Simulation summary

crystal	symmetry	system	theory	computed energy gap [eV]
Mg5HgS4Se2	P3m1	under biaxial strain of -3% in the (11-20) plane	LAK	1.80